| Formula | Space group | Theory | Calculated smallest direct gap [eV] | Hole mass (harmonic mean over directions) [m_e] | Median energy of the optical transitions [eV] |
|---|---|---|---|---|---|
| trigonal PbMgZn2Te4 | P3m1 | HSE12 | 2.251 | 0.540 | 4.953 |